V3SnN (space group Pm-3m)
functional: PET-OMAD-S (machine-learned potential)
v_L (polycrystal): 6.434 km/s
polycrystalline shear wave velocity: 3.360 km/s
Debye temperature from elastic constants: 482.0 K

tetragonal MgFeO2 (space group #123)
functional: DFT (PBEsol)
v_L (polycrystal): 7.583 km/s
polycrystalline shear wave velocity: 4.101 km/s
Debye temperature from elastic constants: 643.1 K

cubic FrCsAgAlCl6 (space group #216)
functional: PET-MAD-S 1.6 (machine-learned potential)
v_L (polycrystal): 3.478 km/s
polycrystalline shear wave velocity: 1.907 km/s
Debye temperature from elastic constants: 210.9 K

Sr6SiO8 (space group Fm-3m)
functional: rigid-ion Morse (force field)
v_L (polycrystal): 5.619 km/s
polycrystalline shear wave velocity: 3.233 km/s
Debye temperature from elastic constants: 417.8 K